First-principles data

| Crystal | System | Method | Remark | Result |
|---|---|---|---|---|
| non-crystalline HfO2 carrying 6.7 OH per nm² of surface | O atom (bonded to H and O; accepting an H bond from O, donating an H bond to O) of intact adsorbed H2O2, surface coverage 0.84 nm⁻² | r2SCAN on r2SCAN+rVV10 geometries | one small patch, and a learned potential made the glass; less sure, as electrons probably drifted into a level that the hole pulls down | Bader charge of O (with the core hole, counting its charge) -0.43 e; adsorbate's gain of Bader electrons with the core hole (which overstates the charge transfer) 0.33 |
| reaction Ir(EtCp)(cod)* → Ir(EtCp)* + cod* on Ir(111) | cod: 1,5-cyclooctadiene | optB88-vdW//rev-vdW-DF2 | the same calculation in rev-vdW-DF2 missed its lab check; DFT didn't follow the whole path | activation barrier from the adsorbed reactant 1.70 eV; energy of the transition state relative to the gas-phase reactant 0.24 eV |